dissociation of gaseous HfI into Hf and I atoms by B2GP-PLYP-D3(BJ)//ωB97X-D3(BJ) (remark: not checked against measurements; includes a large, rough spin-orbit shift; spin-contaminated; an atom's spin-orbit lowering may be too small) -> bond dissociation energy at 0 K 3.56 eV
gas-phase dissociation TaEtCl2 → TaEtCl + Cl by CCSD(T)//ωB97X-D3(BJ) (remark: not checked against measurements; a ground state's spin is unsure; spin-contaminated) -> bond dissociation energy at 0 K 4.69 eV
gas-phase dissociation Zn(MeCp)2 → Zn(MeCp) + MeCp by B2GP-PLYP-D3(BJ)//ωB97X-D3(BJ) (remark: not checked against measurements) -> bond dissociation energy at 0 K 2.57 eV
gas-phase dissociation Fe(CO)3(NMe3) → Fe(CO)3 + NMe3 by B2GP-PLYP-D3(BJ)//ωB97X-D3(BJ) (remark: not checked against measurements; spin-contaminated) -> bond dissociation energy at 0 K 1.04 eV
the gas-phase dissociation Ni(CO)(PF3) → Ni(PF3) + CO by PBE0-D3(BJ)//ωB97X-D3(BJ) (remark: not checked against measurements) -> bond dissociation energy at 0 K 1.95 eV
vapor-phase elimination of atomic Cl from RhOCl2 to give RhOCl by PBE0-D3(BJ)//ωB97X-D3(BJ) (remark: not checked against measurements) -> bond dissociation energy at 0 K 2.87 eV
gas-phase dissociation Si(tBu)Cl2 → Si(tBu)Cl + Cl by ωB97M-V//ωB97X-D3(BJ) (remark: not checked against measurements) -> bond dissociation energy at 0 K 3.35 eV
vapor-phase elimination of atomic O from SeOF4 to give SeF4 by r²SCAN-D4//ωB97X-D3(BJ) (remark: not checked against measurements) -> bond dissociation energy at 0 K 1.99 eV
gas-phase dissociation ZnMeBr → ZnMe + Br by B2GP-PLYP-D3(BJ)//ωB97X-D3(BJ) (remark: not checked against measurements) -> bond dissociation energy at 0 K 4.08 eV
vapor-phase elimination of atomic O from AsOCl3 to give AsCl3 by PBE0-D3(BJ)//ωB97X-D3(BJ) (remark: not checked against measurements) -> bond dissociation energy at 0 K 2.88 eV
vapor-phase elimination of atomic Cl from GeHCl2 to give GeHCl by PBE0-D3(BJ)//ωB97X-D3(BJ) (remark: not checked against measurements) -> bond dissociation energy at 0 K 2.69 eV
the gas-phase dissociation As(tBu)Cl2 → As(tBu)Cl + Cl by CCSD(T)//ωB97X-D3(BJ) (remark: not checked against measurements) -> bond dissociation energy at 0 K 3.33 eV